compound & space group & theory & result \\
\hline
C$_{4}$H$_{4}$KN$_{3}$O$_{5}$ & P2$_{1}$/c, No. 14 & r2SCAN + spin-orbit coupling & SOC-induced valence-band spin splitting 0.00 meV; spin-splitting parameter α of the valence band 0.00 eV Å; spin-splitting energy ΔE (CB) 0.00 meV; spin-splitting parameter α of the conduction band 0.00 eV Å \\
RbInBr$_{6}$ & P1, No. 1 & r2SCAN + spin-orbit coupling & SOC-induced valence-band spin splitting 82 meV; spin-splitting parameter α of the valence band 0.67 eV Å; spin-splitting energy ΔE (CB) 7 meV \\